Simulation summary

crystal & case & theory & remark & fracture-surface segregation energy of an interstitial solute relative to bulk RuAl, solute on the RuAl side (negative if bound) [eV] \\
\hline
interstitial B at the coincidence interface of RuAl(110) with O-terminated α-quartz SiO$_{2}$(0001) & 1 solute per 1.26 nm², 10:6 surface unit cell match, twist angle 0°, SiO$_{2}$ strain 1.1% and -1% & DFT (r2SCAN) & not checked against measurements; an idealized interface, with no sites tried inside the SiO2; the partner has distorted; the fracture surfaces are metastable; a lower, rearranged form isn't counted; may not be fully relaxed; the host has moments that may be an artifact; the interface was relaxed in a higher electronic state; on the faces it's nearly two separate defects; the conductor would break within itself first; the bare oxygen-rich face may have a lower form & -2.02 \\